normal-density amorphous SiO2 generated by bond switching, one Ne atom, site of lowest insertion energy in one supercell, nearest atom of the unperturbed glass 3.09 Å from its center, tightest contact Ne–O 3.09 Å; r²SCAN+rVV10 (remark: not checked against measurements; the glass is a bond-switching model); solution energy E_sol (gas-phase reference, negative = bound) -0.15 eV; E_sol(with ZPE) − E_sol(without ZPE) 0.01 eV
an extra Li atom in fluorosilicate glass (SiOF) with 7% F, charge +1, Fermi level at mid-gap, mean over cells' lowest sites; DFT (r2SCAN) (remark: not checked against measurements; the glass is a bond-switching model); solution energy relative to bulk Li -1.92 eV; E_sol vs. isolated Li atom -3.50 eV